When a (110)-oriented ordered Sn₀.₈Ge₀.₂Te surface (space group No. 79) (slab thickness = 13.9 Å) is calculated with DFT (PBEsol), the ionization energy is 4.35 eV. When a (100) film of Rb2CdF2Cl2 (about 9 Å thick (on the ordered crystal's own axes), with Zn for the outermost Cd) is calculated with hybrid DFT (HSE06), the ionization energy is 7.11 eV. When a (0001)-oriented Bi₂Se₃ surface (space group No. 167) (slab thickness = 13.0 Å) is calculated with HSEsol, the ionization energy is 5.19 eV. When a (100)-oriented RbCuO₂ surface (space group No. 15) (slab thickness = 15.9 Å) is calculated with DFT (PBEsol), the ionization energy is 4.79 eV. We ran TASK on a (110)-oriented Mg₂NF surface (space group No. 141) (slab thickness = 8.9 Å) and found that its ionization energy is 3.58 eV. When a sheet of CoI3 (space group C2/m) (2 layers) is calculated with hybrid DFT (HSE06), the ionization energy is 6.03 eV. We ran DFT-LDA on a (001)-oriented BaCuAs surface (space group No. 198) (slab thickness = 9.9 Å) and found that its ionization energy is 3.25 eV. We ran hybrid DFT (HSE06) on a (010)-oriented MgHg₂SSe₂ surface (space group No. 36) (slab thickness = 7.3 Å) and found that its ionization energy is 6.25 eV. We ran DFT-LDA on a 2D sheet of ordered W₀.₅Mo₀.₅S₁.₅Se₀.₅ (space group No. 12) (1L) (remark: doubtful) and found that its ionization energy is 5.84 eV. When a (010)-oriented MgInBr₃ surface (space group No. 62) (slab thickness = 7.8 Å) is calculated with DFT (PBEsol), the ionization energy is 6.02 eV. When the (100) surface of InGa4As5 (space group I-4m2) (6.1 Å film) is calculated with HISS+SOC, the ionization energy is 5.51 eV. When a 2D sheet of BiSeBr (space group No. 186) (2L) is calculated with r²SCAN-L (remark: doubtful), the ionization energy is 6.57 eV.